First-principles data

With r2SCAN+D3(BJ)-ATM, we obtain for TaNbS₂Te₂ in P-6m2 (remark: doubtful) an electronic density of states near the Fermi level (within about 0.4 eV) of 0.778 states/eV per atom.
Calculations on the (001) face of ordered Zr₀.₂Ti₀.₈N in Immm (22.8 Å thick) with optB88-vdW yield an electronic density of states near the Fermi level (within about 0.2 eV) of 0.456 states/eV per atom.